Calculated properties

Q: What does DFT-r2SCAN give for HgAl2Te4 in P-42m?
A: The calculated density is 5.523 g cm⁻³, the ⟨d<sub>NN</sub>⟩ is 2.679 Å, the length of lattice vector a is 5.998 Å, the lattice parameter c is 6.392 Å and the average of the 4 shortest interatomic distances from the Hg site is 2.831 Å.
Experimentally, it has a = 6, c = 6.05 Å. Experimentally, HgAl2Te4 (phase not stated) has a density of 5.81 g/cm³ (defect chalcopyrite structure uncertain).